{"compound": "Al3NiPtRu(110)", "space_group": "P4mm, #99", "system": "6.4 Å thick film", "method": "DFT-HSE06", "remark": "doubtful: it includes the strain energy of another functional's geometry", "E_surf [J/m²]": 1.80}
{"compound": "Fe2Ge2Y", "space_group": "I4/mmm, #139", "system": "Co_{Fe} center, 1 of 10 replaced", "method": "SevenNet-l3i5 (machine-learned potential)", "ΔE_sub [eV]": -0.47}
{"compound": "GeN3YZn", "space_group": "Cc, #9", "system": "In_{Ge} center, 1 of 6 replaced", "method": "DFT-HSE06", "computed largest eigenvalue gap in the neighborhood of the Fermi level [eV]": 2.224, "computed energy separation between the highest filled and lowest empty states [eV]": 0.930, "cell spin magnetic moment [μB]": 1, "largest local magnetic moment (spin contribution) [μB]": 0.367}
{"compound": "Al4Co3Pt", "space_group": "Im-3m, #229", "method": "DFT-r2SCAN", "density of states within about 0.4 eV of the Fermi energy [states/eV per atom]": 0.345, "DOS spin polarization near EF [%]": 28.06, "largest local magnetic moment (spin contribution) [μB]": 0.799}